Calculated properties

Formula; Space group; Case; Method; Remark; Result
CH3 adsorbed on Si-terminated C54-TiSi2(111) precovered with 3.9 (Cp) per nm²; -; 1.82 nm² cell; rev-vdW-DF2; the layer has a lower arrangement that the search missed; "shortest interfacial C–Si bond, adsorbate C to surface Si 1.93 Å; C–H bond distance in the adsorbate 1.10 Å"
Ta4N3; I4/mmm; Sb on Ta's site, vacancy-ordered rock-salt structure, the lowest of the inequivalent sites; DFT-r2SCAN; "not checked against measurements; the ideal crystal is unstable in this method"; defect formation energy of dissolved Sb, chemical potentials fixed by bulk Sb and bulk Ta 4.62 eV
layered hexagonal (held flat) ZnO with Mn on 16.7% of the cation sites; -; stress-free, one quasi-random Zn40Mn8O48 cell; DFT-r2SCAN; not checked against measurements; "a-axis lattice constant 3.450 Å; c-axis lattice parameter 4.473 Å"
α-cristobalite SiO2(101) surface with 4.9 single silanol groups per nm²; -; band of the O-H stretch of weakly hydrogen-bonded OH bonded to Mo and Si (one mode per cell) at the reacting site after the step O-MoOCl3* + H → O-MoOCl2* + HCl (earlier: MoOCl4 binds at O-H and loses Cl as HCl), 1.6 nm² cell; rev-vdW-DF2; "such values missed their lab check in r2SCAN+rVV10; the product may have lower forms"; harmonic normal-mode frequency 3454 cm^-1
In-Ga-Zn oxide (amorphous, 3:2:1 metal atomic ratio); -; "O atom (neighbours Ga at 1.82 Å (which has 4 O), Ga at 1.88 Å (5 O), In at 2.10 Å (5 O); 3.81 Å from the defect) at an O vacancy holding one H (charge -1; as H on metal; the missing O was bonded to 2 In, 1 Ga and 1 Zn; nearest metals Zn at 1.8 Å, Ga at 2.0 Å, In at 2.2 Å, In at 2.6 Å and In at 3.3 Å)"; r²SCAN ΔSCF; "not checked against measurements; a learned potential made the glass; it may ionize in a larger cell; metals trap two of the electrons, and in HSE06 such forms are almost never as stable as charge +1; includes a lasting rearrangement of the glass; without the cell's charged background, about 0.2 eV higher per unit of positive charge"; O 1s chemical shift in binding energy, referenced to the average of all O sites in the defect-free film 0.24 eV
boundary diffusion of the substitutional-S/Al-site-vacancy pair along the Σ3 (112) symmetric tilt boundary with [1-10] tilt axis in CsCl-type RhAl; -; -; RPBE; not checked against measurements; "diffusion barrier along [1-10] 2.39 eV; diffusion barrier along [11-1] 2.82 eV; lowest-direction migration energy relative to bulk 0.51 eV; migration barrier in the easiest direction minus the bulk's, plus the segregation energy -0.46 eV"
OH-terminated amorphous HfO2 (6.7 OH/nm²); -; reaction O-H* + TaCl5 → O-TaCl4* + HCl (first ligand exchange), 1.19 nm² cell; ωB97M-V//r²SCAN+rVV10; "r2SCAN+rVV10 missed its lab check on barriers; a higher saddle may lie on the way; one patch of a glass that a learned potential made; the saddle covers only a later part of the step; the saddle may be that of another motion"; "activation energy (largest minimum-to-saddle rise) 0.69 eV; transition-state energy relative to the separated reactants -1.83 eV; energetic span δE, max(Ej − Ei) with state j after state i, desorption included 0.69 eV"
tantalum diboride (TaB2); P6/mmm; Cd diffusing by the vacancy mechanism, on Ta's site, paired with a vacancy of Ta; optB86b-vdW on r²SCAN geometries; "not checked against measurements; a structure wasn't relaxed in its final electronic state; activation energies built on it missed their lab check"; "migration barrier within the (001) plane 5.91 eV; upper bound on the migration barrier for three-dimensional diffusion 7.99 eV; highest transition-state energy among the impurity hops, referenced to the ground-state impurity–vacancy complex 0.61 eV"
CCCHCHCC adsorbate on Rh(100); -; -; RPBE//rev-vdW-DF2; the same calculation in rev-vdW-DF2 missed its lab check; formation energy relative to CH4(g) and H2(g) 8.09 eV
a-Al2O3 on bixbyite-type In2O3(001); -; "O atom (bonded to 1 Mg at 2.10 Å and 3 In at 2.10 to 2.23 Å; bonded to the added Mg; 2.4 Å into the bixbyite In2O3 from the interface) at Mg on In's site with added H (charge 0; 3.8 Å into the bixbyite In2O3 from the interface) in a stack"; PBEsol ΔSCF on HSE06 geometries; "atoms' shifts narrowly missed their lab check; one small model of the interface"; "ΔEB(O 1s) relative to the same atom in the defect-free system -0.27 eV; initial-state contribution to the O 1s core-level shift relative to the same atom without the defect -0.41 eV; core-hole screening contribution to the O 1s shift with respect to the same atom in the absence of the defect 0.14 eV"
wurtzite gallium(III) nitride; -; nearest-neighbor Be_Ga–Be_Ga pair, charge -1, spin 1/2, about Cs symmetry, nucleus: Ga with 4 N at 1.95 Å, 5.13 Å from the atom with the most spin; PBEsol on HSE06 geometries; the isotropic part lacks core polarization; "A_iso(⁶⁹Ga) 2.04 MHz; ⁶⁹Ga anisotropic hyperfine parameter b (A∥ = a + 2b) 2.04 MHz"
dissociation of adsorbed MoF6 into MoF5* and F* on Si-terminated Mo3Si(110) bearing 3.0 N(CH3)2 per nm²; -; 1.35 nm² cell; r²SCAN+rVV10//rev-vdW-DF2; "the same calculation in rev-vdW-DF2 missed its lab check on clean surfaces' barriers; the layer rearranges into a higher form than its reference, and a lower one may exist; any barrier to entering the layer is left out"; transition-state energy referenced to the vapor-phase reactant -2.06 eV
amorphous GaZnO_x (Ga/Zn = 1/2); -; "O atom (neighbours Zn at 1.83 Å (which has 3 O), Zn at 1.90 Å (4 O), Zn at 1.98 Å (4 O); 2.98 Å from the defect) at an O vacancy (charge +2; the missing O was bonded to 4 Zn; nearest metals Zn at 1.9 Å, Zn at 2.1 Å, Zn at 2.4 Å, Zn at 3.0 Å and Zn at 3.3 Å)"; HSE06 ΔSCF on r²SCAN geometries; "not checked against measurements; a learned potential made the glass; without the cell's charged background, about 0.2 eV higher per unit of positive charge"; O 1s chemical shift in binding energy, referenced to the average of all O sites in the defect-free film -0.78 eV
pentatitanium trisilicide (Ti5Si3); P6_3/mcm; He bound to the Ti vacancy, the lowest of the inequivalent Ti sites, He next to 8 Ti and 6 Si; DFT-r2SCAN; -; "He vibrational energy ħω (lowest of three modes, frozen host lattice) 45 meV; ħω_2 of He in the frozen host (ω1 ≤ ω2 ≤ ω3) 65 meV; highest vibrational mode energy ħω of He (host atoms fixed) 65 meV"
gaseous InMe2(StBu); -; name: (tert-butanethiolato)dimethylindium; G0W0@ωB97X-D3(BJ)//ωB97X-D3(BJ); -; binding energy of occupied level 1 counted down from the HOMO, degenerate levels counted once 8.6 eV
HfO2 (polar orthorhombic Pca2₁) doped with Sc on 6.25% of the cation sublattice and charge-balanced by vacancies on 1.56% of O sites; -; (111) film at -2% biaxial strain, one quasi-random Hf30Sc2O63 cell, uniform polarization reversal with the polar and spacer layers swapping roles; DFT (LDA); "the same calculation in r2SCAN+rVV10 missed its lab check; real films switch at far lower fields"; "forward intrinsic coercive field (maximum-slope estimate from the switching path) 13.3 MV/cm; intrinsic coercive field from max. dE/dP along the path, backward switching 11.9 MV/cm"